Simulation summary

GGA-PBEsol gives Rb2SrMgSb2 (P-4m2) an E_f of -0.65 eV per atom. r²SCAN+D3(BJ)-ATM gives HfTiInN (P3̄m1, trigonal) an E_f of -1.19 eV per atom.